First-principles data

[HSE] tetragonal LiTlZn₂Se₄ (space group #121): calculated band-gap energy = 1.80 eV
[r²SCAN] rhombohedral HfTaCo₄Al₂ (space group #166): maximum local magnetic moment = 1.04 Bohr magnetons, saturation magnetic polarisation Js = 0.33 T, unsigned degree of spin polarisation at EF = 100 %, min(E_non-FM) − EFM = 12 meV per magnetic atom
[r²SCAN] orthorhombic V₂Mn₂Fe₅Al₄ (space group #63): mean atomic volume = 12.0 Å^3/atom
[r²SCAN] KCr3SiO8 (space group Cm): mean atomic volume = 10.3 Å^3/atom
[r2SCAN+U] orthorhombic Co₂Si₅O₁₂ (space group #16): theoretical density = 2.82 g/cm3, E_compound − E_competing phases = 58 meV/atom
[r²SCAN] tetragonal LiScAgSi₂ (space group #119): net magnetic moment μ = 0.00 μB per atom
[G0W0 from r2SCAN (with r2SCAN's spin-orbit coupling added)] cubic Cs₂PoBr₆ (space group #225): calculated smallest direct gap from G0W0 with spin-orbit coupling = 3.67 eV, calculated G₀W₀+SOC gap difference Eg(direct) − Eg(fundamental) = 0.27 eV
[r2SCAN+D4] orthorhombic C₂N₂S₃ (space group #62): net magnetic moment μ = 0.00 μB per atom
[r2SCAN+rVV10] orthorhombic Li₄TiS₄ (space group #63): formation energy per atom = -1.48 eV atom⁻¹
[r²SCAN] RaBa3Ta2O9 (space group P-3m1): theoretical density = 7.29 g/cm3, E_compound − E_competing phases = 41 meV/atom, cohesive energy = 6.44 eV atom⁻¹
[LDA] cubic ScOs₂ (space group #227), compare: structure: LDA equilibrium volume = 16.00 Å^3/atom, LDA formation energy = -0.296 eV atom⁻¹
[r2SCAN+U] tetragonal Fe₈GeSi₃O₁₆ (space group #115): mean atomic volume = 10.2 Å^3/atom
[r2SCANh] trigonal ZnHfTeO₆ (space group #150): calculated smallest direct gap = 4.57 eV, bandgap calculated with spin–orbit coupling (SOC) = 4.40 eV, theoretical density = 7.35 g/cm3, E_compound − E_competing phases = 48 meV/atom
[GGA-PBE] α-CeAl₃: shear modulus G = 45 GPa, elastic modulus (E) = 112 GPa
[r2SCAN+U] A-site-ordered perovskite NdCu₃Fe₄O₁₂: theoretical density = 6.14 g/cm3, E_compound − E_competing phases = 0 meV/atom
[r2SCANh] LiScO2 (space group R-3m): calculated smallest direct gap = 6.23 eV, theoretical density = 3.46 g/cm3